1. trigonal Pb₃Cu₂Zn₂P₄ (space group P-3m1): PET-OMat-S (machine-learned potential) Hill shear modulus 30.64 GPa, isotropic Young's modulus in the Voigt–Reuss–Hill (VRH) scheme 79.64 GPa, c11 121.0 GPa, c12 47.84 GPa, c13 43.99 GPa, c33 89.72 GPa
2. tetragonal Hf₄FeIr₃ (space group I4/mmm): DFT-PBEsol (remark: doubtful: the result may have an error that comes from the set-up or the analysis) Hill shear modulus 25.08 GPa, isotropic Young's modulus in the Voigt–Reuss–Hill (VRH) scheme 71.98 GPa
3. tetragonal Y₂CuO₄ (space group I4/mmm): MACE-MPA-0 (machine-learned potential) Hill shear modulus 56.57 GPa, isotropic Young's modulus in the Voigt–Reuss–Hill (VRH) scheme 150.8 GPa, c11 273.9 GPa, c12 147.6 GPa, c13 69.64 GPa, c33 246.9 GPa
4. triclinic C₁₆H₄I₄N₄ (space group P-1): PET-OMAD-S+D3(BJ) (machine-learned potential) Hill shear modulus 10.81 GPa, isotropic Young's modulus in the Voigt–Reuss–Hill (VRH) scheme 27.70 GPa, Poisson's ratio (Hill) 0.281
5. hexagonal ErPt₂Zn₃ (space group P6/mmm): PET-OMat-S (machine-learned potential) Hill shear modulus 45.73 GPa, isotropic Young's modulus in the Voigt–Reuss–Hill (VRH) scheme 121.8 GPa, c11 172.0 GPa, c12 89.73 GPa, c13 85.99 GPa, c33 223.6 GPa
6. orthorhombic NbMo₃ (space group Immm): MACE-MPA-0 (machine-learned potential) Hill shear modulus 105.6 GPa, isotropic Young's modulus in the Voigt–Reuss–Hill (VRH) scheme 282.6 GPa, Poisson's ratio (Hill) 0.338, polycrystalline longitudinal elastic wave velocity v_l 6.674 km s⁻¹, v_t (polycrystal) 3.298 km s⁻¹, Debye temperature (elastic) 434.9 K
7. NbV2Sb (space group Ama2): PET-MAD-S 1.6 (machine-learned potential) Hill shear modulus 82.03 GPa, isotropic Young's modulus in the Voigt–Reuss–Hill (VRH) scheme 209.1 GPa, Poisson's ratio (Hill) 0.274, polycrystalline longitudinal elastic wave velocity v_l 5.685 km s⁻¹, v_t (polycrystal) 3.170 km s⁻¹, Debye temperature (elastic) 416.2 K
8. monoclinic Al₇P₆Sb (space group Cm): PET-OMAD-S (machine-learned potential) Hill shear modulus 39.25 GPa, isotropic Young's modulus in the Voigt–Reuss–Hill (VRH) scheme 100.6 GPa, Poisson's ratio (Hill) 0.281, empirically estimated Vickers hardness 5.927 GPa, polycrystalline longitudinal elastic wave velocity v_l 6.859 km s⁻¹, v_t (polycrystal) 3.782 km s⁻¹
9. rhombohedral ordered Al₀.₅In₀.₅S (space group R-3m), on the lattice of ScInS2: PET-MAD-S 1.6 (machine-learned potential) Hill shear modulus 23.81 GPa, isotropic Young's modulus in the Voigt–Reuss–Hill (VRH) scheme 58.96 GPa, c11 74.81 GPa, c12 25.66 GPa, c13 15.30 GPa, c33 75.90 GPa
10. tetragonal CaPd₅AlGa (space group I4mm): PET-OMat-S (machine-learned potential) Hill shear modulus 44.75 GPa, isotropic Young's modulus in the Voigt–Reuss–Hill (VRH) scheme 118.2 GPa, c11 165.8 GPa, c12 76.87 GPa, c13 89.47 GPa, c33 146.7 GPa
11. HfZrS2 (space group Pmma): SevenNet-l3i5 (machine-learned potential) Hill shear modulus 78.13 GPa, isotropic Young's modulus in the Voigt–Reuss–Hill (VRH) scheme 198.0 GPa, Poisson's ratio (Hill) 0.267, polycrystalline longitudinal elastic wave velocity v_l 5.581 km s⁻¹, v_t (polycrystal) 3.145 km s⁻¹, Debye temperature (elastic) 400.9 K
12. hexagonal HfTaAl (space group P6₃/mmc), on the lattice of TiTaAl: PET-OMAD-S (machine-learned potential) Hill shear modulus 81.33 GPa, isotropic Young's modulus in the Voigt–Reuss–Hill (VRH) scheme 213.7 GPa, c11 318.7 GPa, c12 181.9 GPa, c13 77.50 GPa, c33 410.5 GPa
13. orthorhombic RbTlLi₂Cd₂Te₄ (space group C222): DFT-PBEsol Hill shear modulus 9.87 GPa, isotropic Young's modulus in the Voigt–Reuss–Hill (VRH) scheme 26.03 GPa, Poisson's ratio (Hill) 0.318, polycrystalline longitudinal elastic wave velocity v_l 2.528 km s⁻¹, v_t (polycrystal) 1.306 km s⁻¹
14. trigonal Mg₃Cd₃Se₅Te (space group P3m1): PET-OMat-S (machine-learned potential) Hill shear modulus 9.90 GPa, isotropic Young's modulus in the Voigt–Reuss–Hill (VRH) scheme 27.55 GPa, c11 62.84 GPa, c12 36.31 GPa, c13 29.42 GPa, c33 66.44 GPa
15. orthorhombic SrScAgTe₃ (space group Cmcm): DFT-r2SCAN Hill shear modulus 16.28 GPa, isotropic Young's modulus in the Voigt–Reuss–Hill (VRH) scheme 43.17 GPa, Poisson's ratio (Hill) 0.326, polycrystalline longitudinal elastic wave velocity v_l 3.282 km s⁻¹, v_t (polycrystal) 1.668 km s⁻¹
16. trigonal CsScZnF₆ (space group P312): DFT-PBEsol Hill shear modulus 12.89 GPa, isotropic Young's modulus in the Voigt–Reuss–Hill (VRH) scheme 34.18 GPa, c11 65.65 GPa, c12 36.69 GPa, c13 19.97 GPa